When K4ZnO3 (potassium zinc oxide) (Cc) is calculated with HSE06 hybrid DFT, the calculated energy band gap is 3.15 eV.
We ran DFT (PBE) on intermetallic LaAu (Fm-3m) and found that its net magnetization is 0.00 μ_B/atom.
When Ag6Cr2O9 (silver chromium oxide) (Fm-3m) is calculated with r2SCAN+U, the net magnetization is 0.00 μ_B/atom.
When zirconium pyroarsenate (P2_1) is calculated with r2SCAN meta-GGA, the high-frequency dielectric constant ε∞ (r2SCAN) is 2.92.